Calculated properties

Crystal & Case & Theory & Remark & Rh 3d5/2 core-level binding energy (CLBE, Fermi-level reference, aligned to one measured peak) [eV] & Rh 3d5/2 core-level shift with respect to the substrate line [eV] & Initial-state component of the Rh 3d5/2 binding energy shift with respect to the substrate line [eV] & Rh 3d5/2 XPS shift due to final-state effects, measured from the substrate's own peak [eV] \\
\hline
pristine rhodium (111) substrate & surface Rh atom (bonded to 9 Rh, and to C and Al of the adsorbate; 0.2 Å above the adsorbate-free surface's top heavy atom) beside intact adsorbed AlMe2Cl, 1.01 nm⁻² coverage & r2SCAN ΔSCF on r2SCAN+rVV10 geometries & its lab check passed, but had no case like this; partly dissociated, with a bond stretched by over 18%; at best metastable, as a reacted form is lower & 307.21 & -0.01 & -0.31 & 0.30 \\